* ordered In$_{0.25}$Al$_{0.75}$P (P$\bar{4}$3m, No. 215), Re$_\text{Al}$ center, an ordered alloy: HSE06 hybrid DFT d$_{NN}$(Re–P) at q = +2 2.30 Å, rhenium displacement from the lattice site in the +2 charge state 0.02 Å, d$_{NN}$(Re–P) at q = +1 2.31 Å, rhenium displacement from the lattice site in the +1 charge state 0.01 Å, d$_{NN}$(Re–P) at q = 0 2.31 Å, rhenium displacement from the lattice site in the 0 charge state 0.01 Å